Calculated properties

At the r2SCAN meta-GGA level, a neutral Cu vacancy (next to 6 Co, 2 Cu and 4 Ni) in Co5Ni3Cu2 in Pm (40-atom cell) (remark: doubtful) shows a total spin magnetic moment of the cell of 45.94 μB. According to r2SCAN+rVV10, a neutral Cr interstitial in RbScCr2O8 in C2/m (36-atom cell) has a total spin magnetic moment of the cell of 6 μB and a largest local spin magnetic moment μ_spin of 2.628 μB. According to optB88-vdW, neutral interstitial fluorine in KSnFBr₂ in P2₁/m (30-site supercell) has a total spin magnetic moment of the cell of 1 μB and a largest local spin magnetic moment μ_spin of 0.264 μB. At the r2SCAN+rVV10 level, neutral antisite copper on the hafnium sublattice in KCuHfS₃ in Cmcm (36-site supercell) (remark: doubtful: the moment doesn't fit the electron count, so bands are partly filled on this k-mesh) shows a total spin magnetic moment of the cell of 2.59 μB and a largest local spin magnetic moment μ_spin of 0.478 μB.